Computed values

MgO (Fm-3m), Ga on Mg's site next to N on O's site, charge -1, spin 1/2, about C4v symmetry, nucleus: Mg with 6 O at 2.02 to 2.11 Å, 4.24 Å from the atom with the most spin, mean of 4 alike by DD-PBE0 on HSE06 geometries (remark: this charge is never the stable one) → ²⁵Mg nuclear quadrupole coupling constant -4.27 MHz, site spin magnetisation (Voronoi-cell integration) 0.007 electrons